DFT results

According to PBEsol, In2GaAl2Sb5 (R3m) has a formation energy from the elements of -0.08 eV atom⁻¹.
According to PBE+D3(BJ), trigonal NbWS₃Se (P3m1) (-1% biaxial strain parallel to (0001)) has a (0001) out-of-plane strain of 0.312 %.
At the PBEsol level, SrBaF4 (P4/mmm) shows a bulk modulus B of 66 GPa.
At the rev-vdW-DF2 level, spinel V₃O₄ (+2.4% biaxial strain parallel to (001)) shows a net spin moment of 0.94 μ_B/atom.